DFT results

At the ωB97M-V//r²SCAN+rVV10 level, the reaction O-H* + Ru(tmm)(CO)3 → O-Ru(CO)3(tmm·H)* (Ru(tmm)(CO)3 = tricarbonyl(trimethylenemethane)ruthenium) on amorphous Al2O3 with 7.2 OH per nm² (1.11 nm² cell) (remark: not checked against measurements; one patch of a glass that a learned potential made; the slab has a lower form) shows an energy of the adsorbed products relative to the separated reactants of -0.40 eV.
At the PBEsol on HSE06 geometries level, a vacancy–silicon defect pair (VGa–SiGa) in monoclinic IGZO (#10) (Ga and Zn ordered in rows, charge -1, spin 1/2, about C1 symmetry, nucleus: Si with 4 O at 1.60 to 1.68 Å, part of the defect, 5.35 Å from the atom with the most spin) (remark: this charge is never the stable one) shows a ∫(ρ↑ − ρ↓) dV over the atom's Voronoi cell of 0.000 electrons.
According to detailed balance with unit sticking on rev-vdW-DF2, CH₂NH* on W(110) (remark: this method missed its lab check on binding energies) has a log10(k_d/s⁻¹) for desorption at 200 °C of -12.0, a log10(k_d/s⁻¹) for desorption at 300 °C of -6.9 and a log10(k_d/s⁻¹) for desorption at 400 °C of -3.3.
According to r2SCAN, tantalum at the Σ5 (210)[001] symmetric tilt grain boundary in bcc molybdenum (solute coverage of one atom per 0.89 nm²) (remark: only its sign was checked against measurements) has a change in ideal work of separation per segregant atom, Rice-Wang thermodynamic model, segregant remaining at its as-fractured site (negative if embrittling) of 0.16 eV and a work of separation with solute minus that without, per area (solute not moved to another surface site after cleavage) of 0.03 J m-2.
According to r²SCAN+rVV10 on r²SCAN geometries, interstitial Ru in amorphous Ta₂O₅ (charge state +2, E_F at midgap, averaged over the lowest-energy site of each cell) (remark: not checked against measurements; a learned potential made the glass) has a heat of solution relative to bulk Ru of 1.04 eV and a formation energy with μ_Ru set to the energy of an isolated Ru atom of -5.63 eV.
At the HSE06 level, Si on Ge's site next to a vacancy of Ge in rutile GeO2 (P42/mnm) (in its lowest form at each charge) (remark: the supercell may bias an open shell's anisotropy; not checked against measurements) shows an algebraically smallest eigenvalue of P_ij, the elastic dipole tensor, in the -2 charge state with E_F at the valence-band edge (positive if the crystal expands) of -7.3 eV, an intermediate principal value of the force dipole tensor (elastic dipole, positive for dilation of the crystal) in the -2 charge state, E_F at the valence band top of 4.9 eV and a highest principal component of the elastic dipole tensor, P_max (charge state -2, Fermi level at the valence band maximum, positive for expansion of the host) of 8.4 eV.
At the ωB97M-V/C-PCM//B3LYP-D4 level, the aqueous-phase reaction of H2O with Si(SiH₃)₂(OH)-SiH₃ (Si cluster model) that breaks the Si-Si bond (competing associative path, not the lowest found, 2 extra explicit waters, pure water) (remark: this method missed its lab check) shows a Δ‡G at 25 °C (greatest increase from the reactants or any preceding local minimum) of 128.0 kJ mol⁻¹.
According to r²SCAN+rVV10, Cl impurity at the coincidence-matched Cu(111)/bilayer-graphene heterointerface (one solute atom in 0.66 nm², cells matched 12:13 at the surfaces, in-plane twist 16.1°, graphene strains -1.5% and -1.5%) (remark: not checked against measurements; an idealized interface, with no sites tried inside the graphene) has a ΔE_seg for the most stable segregation site, bulk Cu substitutional reference (negative = attractive) of -2.37 eV.
According to PBEsol, antiperovskite Y₃SnC (r2SCAN-relaxed structure) has an average Fermi velocity of 4.39 ×10⁵ m/s.
At the r²SCAN+rVV10 level, a substrate-free HfO₂ film with a thickness of 4 cation layers, cut parallel to the (101) plane of the polar Pca21 crystal (polar axis ∥ c, adsorbate-free) (remark: not checked against measurements) shows an eff. coordination no., cation layer 1 from the positive-polarization side of 5.3, an eff. coordination no., cation layer 2 from the positive-polarization side of 6.6, an eff. coordination no., cation layer 3 from the positive-polarization side of 6.3 and an eff. coordination no., cation layer 4 from the positive-polarization side of 5.0.
According to harmonic transition-state theory on optB88-vdW//rev-vdW-DF2, SiBrI₃(a) → SiI₃(a) + Br(a) on the Si-terminated (101̄2) face of TaSi₂ (remark: the same calculation in rev-vdW-DF2 missed its lab check on barriers; further bonds break past the saddle) has a log10 of the forward rate constant in s⁻¹ at 200 °C of 11.5, a log10 of the forward rate constant in s⁻¹ at 300 °C of 11.7, a log10 of the forward rate constant in s⁻¹ at 400 °C of 11.8, a log10 of the reverse reaction rate per site in s⁻¹ at unit coverages and 300 °C of -0.9 and a log10 of the reactive sticking coefficient at 300 °C of 0.0.
At the RPBE on rescaled rev-vdW-DF2 geometries level, the Ru(101̄0) slab with a single F-for-Ru substitution at 4.6 Å depth (remark: the same calculation in rev-vdW-DF2 missed its lab check on pure metals) shows a substitutional formation energy E_f (μ_F from gaseous HF minus 1/2 H₂, μ_Ru from bulk solid Ru) of 4.64 eV.
According to CCSD(T)//ωB97X-D3(BJ), the gas-phase reaction e + PO₂ → PO + O⁺ + 2e (remark: not checked against measurements) has a thermochemical reaction threshold ΔE(0 K) of 18.60 eV.
At the r²SCAN with semicore states level, an In atom (bonded to 6 O at 2.09 to 2.31 Å) in amorphous In-Zn-O with In:Zn = 1:1 (defect-free, melt-quenched sample 3) (remark: such values missed their lab check, which had only other elements; a learned potential made the glass) shows a ¹¹⁵In quadrupolar coupling constant C_Q of 226 MHz.
According to optB88-vdW//rev-vdW-DF2, cyclo[CH₂CH₂CHCHCH]* → CpH* + H* on Al-terminated Al₃Ta(110) (remark: the same calculation in rev-vdW-DF2 missed its lab check) has an E_a from the adsorbed reactant of 1.32 eV.
According to scalar-relativistic MP2, the isolated neutral F–I diatomic system (lowest state found, impact parameter b = 0, vs. E_cm) (remark: not checked against measurements) has a distance of closest approach at 1 eV of 1.505 angstrom, a distance of closest approach at 3 eV of 1.448 angstrom, a distance of closest approach at 10 eV of 1.327 angstrom, a distance of closest approach at 30 eV of 1.162 angstrom, a distance of closest approach at 100 eV of 0.945 angstrom and a distance of closest approach at 300 eV of 0.717 angstrom.
According to HISS + transition-state theory with a kT/h prefactor, a silicon dangling bond backed by two Si and one O near the interface of SiO₂ on Si₀.₇₅Ge₀.₂₅(001) biaxially strained to Si (0.7 Å into the Si0.75Ge0.25 from interface 2, total charge -1, reaction: Si-H + H in a bond of the channel → bare Si + H2) (remark: one path at one site in one model; the bonds that change differ from those named; the same calculation in HSE06 missed its lab check) has a log₁₀ of the forward reaction rate (s⁻¹) including zero-point energy at 125 °C of -1.0 and a log₁₀ of the forward reaction rate (s⁻¹) including zero-point energy at 400 °C of 4.9.
At the PBEsol ΔSCF on r²SCAN+rVV10 geometries level, a C atom (in C6H14NSi; bonded to H, N and 2 C; one of 2 alike) of reacted SiH3(NiPr2) (split into C6H14NSi (on Ir and O), 2 × H (on Ir) and OH (with O from the slab, with no bond to the surface)) on Ir(111) with a quarter monolayer of O adsorbed at fcc hollows in a (2×2) pattern (0.98 nm⁻² coverage) (remark: its lab check passed, but had no case like this; other products may be lower) shows a BE(C 1s) relative to the Fermi edge with single-line experimental calibration of 284.72 eV.
According to HSE06 on r²SCAN geometries, a Ga atom (bonded to 5 O; 3.78 Å from the defect) at interstitial H (charge -1; as H on metal; nearest metals Ga at 1.5 Å, Ga at 1.8 Å, Ga at 3.0 Å, Ga at 3.1 Å and Ga at 3.2 Å) in amorphous Ga-Zn-O with Ga:Zn = 5:1 (remark: such values missed their lab check; a learned potential made the glass; usually not the lowest form at this charge) has a NQCC C_Q for Ga-71 of 8.9 MHz.
At the CCSD(T)//ωB97X-D3(BJ) level, the gas-phase dissociative ionization e⁻ + ZrCl3(SMe) → ZrCl3⁺ + SMe + 2 e⁻ (remark: not checked against measurements) shows a thermochemical reaction threshold ΔE(0 K) of 11.49 eV.
At the optB88-vdW//rev-vdW-DF2 level, F adatom on Rh(111) precovered with 13.9 F atoms per nm² (slab area 1.01 × 10⁻¹⁴ cm² per cell) (remark: the same calculation in rev-vdW-DF2 missed its lab check on clean surfaces) shows a surface binding energy of the adsorbate, E_b (negative if bound) of -1.90 eV and a change in adsorption energy relative to the clean surface (positive = weaker binding) of 1.84 eV.
At the a collision-limit estimate on ωB97M-V//PBE0-D3(BJ) level, the gas-phase reaction La(allyl)3 → La(allyl)2 + allyl (remark: not checked against measurements) shows a log10 of the upper limit to the high-pressure-limit rate constant (s⁻¹) at 200 °C of -13.8, a log10 of the upper limit to the high-pressure-limit rate constant (s⁻¹) at 300 °C of -8.0 and a log10 of the upper limit to the high-pressure-limit rate constant (s⁻¹) at 400 °C of -3.9.
According to ωB97M-V/C-PCM//B3LYP-D4, the aqueous cleavage of the Si-N bond of Si(NHSiH3)3-NH2 (a cluster model of silicon nitride) by HF with H3PO4 (3 further explicit waters, etchant at 1 mol/L, its parts already together, associative path) (remark: this method missed its lab check) has a Gibbs free energy change from the separated reactants to the product complex at 25 °C of -69.9 kJ mol⁻¹.
According to ωB97M-V/C-PCM//B3LYP-D4, the aqueous cleavage of the Si-N bond of Si(NH2)2-NH in the ring Si(NH2)2NH(SiH2NH) (a cluster model of silicon nitride) by water (helped by H3PO4) (3 further explicit waters, etchant at 1 mol/L, associative path) (remark: this method missed its lab check) has a Gibbs energy of the third reaction intermediate (adduct) minus the summed Gibbs energies of the individual reactants at 25 °C of -45.7 kJ mol⁻¹, a Gibbs energy of the fourth transition state relative to the separated reactants (Si-O forms and H transfer, 25 °C) of -6.8 kJ/mol, a ΔG of adduct intermediate IM4 with respect to the separate reactants at 25 °C of -96.0 kJ mol⁻¹, a free-energy difference at 25 °C (fifth transition state, with Si–O cleavage, minus separated reactants) of 2.8 kJ mol⁻¹, a ΔG(INT5, adduct) at 25 °C relative to separated reactants of -55.8 kJ mol⁻¹ and a ΔG(TS6, Si–N cleavage) vs. separated reactants at 25 °C of -49.2 kJ mol⁻¹.